Simulation summary

| crystal | symmetry | theory | result | measured |
|---|---|---|---|---|
| B1 C1 Ni1 Y1 | #129 | DFT-PBEsol | density 6.01 g cm⁻³; energy relative to competing phases -20 meV/atom; density of states at the Fermi level 0.18 per eV per atom | - |
| Cu2FeO2(BO3) ludwigite | - | r2SCAN+U | density 5.12 g cm⁻³; energy relative to competing phases 32 meV/atom | - |
| μ-phase Ta7Fe6 | - | DFT-r2SCAN | density 13.80 g cm⁻³; energy relative to competing phases -6 meV/atom; cohesive energy of the solid 6.53 eV atom⁻¹; density of states at the Fermi level 0.72 per eV per atom | - |
| hafnium titanium nitride (Hf3TiN4) | #166 | DFT-r2SCAN | density 11.95 g cm⁻³; energy relative to competing phases 43 meV/atom; cohesive energy of the solid 7.25 eV atom⁻¹; density of states at the Fermi level 0.32 per eV per atom | - |
| barium rhodium silicide (BaRh2Si9) | #15 | DFT-r2SCAN | density 4.76 g cm⁻³; energy relative to competing phases 12 meV/atom; cohesive energy of the solid 4.96 eV atom⁻¹ | - |
| Ca3LaNi2 intermetallic | #12 | DFT-r2SCAN | density 3.58 g cm⁻³; energy relative to competing phases 25 meV/atom; cohesive energy of the solid 3.36 eV atom⁻¹; density of states at the Fermi level 0.82 per eV per atom | - |
| platinum lead selenide (Pt3Pb2Se2) | #166 | r2SCAN+rVV10 | density 12.46 g cm⁻³; energy relative to competing phases 65 meV/atom; cohesive energy of the solid 4.61 eV atom⁻¹; density of states at the Fermi level 0.27 per eV per atom | - |
| Rh2Sn intermetallic | #62 | DFT-r2SCAN | density 11.42 g cm⁻³; energy relative to competing phases -12 meV/atom; cohesive energy of the solid 5.09 eV atom⁻¹; density of states at the Fermi level 0.55 per eV per atom | - |
| Na2Ca3Al2F14 | I213 | DFT-r2SCAN | density 3.04 g cm⁻³; energy relative to competing phases 0 meV/atom; cohesive energy of the solid 5.22 eV atom⁻¹ | density = 2.974 g/cm³ (verneite, from unit cell and empirical formula of natural sample, X-ray density) |
| YPt5Al2 intermetallic | #139 | DFT-r2SCAN | density 14.70 g cm⁻³; energy relative to competing phases -43 meV/atom; cohesive energy of the solid 6.10 eV atom⁻¹; density of states at the Fermi level 0.19 per eV per atom | - |
| Ba2PaBi3 intermetallic | #70 | DFT-r2SCAN | density 7.79 g cm⁻³; energy relative to competing phases -50 meV/atom; cohesive energy of the solid 3.77 eV atom⁻¹ | - |
| MgPt3Ga2 intermetallic | #194 | DFT-r2SCAN | density 13.22 g cm⁻³; energy relative to competing phases 1 meV/atom; cohesive energy of the solid 4.85 eV atom⁻¹; density of states at the Fermi level 0.24 per eV per atom | - |
| CdZnTeSe | R3m | r2SCAN+rVV10 | density 5.65 g cm⁻³; energy relative to competing phases 32 meV/atom; cohesive energy of the solid 2.70 eV atom⁻¹ | - |
| As1 Ca1 P2 | #2 | DFT-r2SCAN | density 3.44 g cm⁻³; energy relative to competing phases 39 meV/atom; cohesive energy of the solid 3.62 eV atom⁻¹; density of states at the Fermi level 0.02 per eV per atom | - |
| CuIn3P2Te2 | P-4m2 | r2SCAN+rVV10 | density 5.46 g cm⁻³; energy relative to competing phases 12 meV/atom; cohesive energy of the solid 3.35 eV atom⁻¹ | - |
| As1 F1 Sr1 Zn1 | #129 | r2SCAN+rVV10 | density 5.44 g cm⁻³; energy relative to competing phases -25 meV/atom; cohesive energy of the solid 4.03 eV atom⁻¹ | - |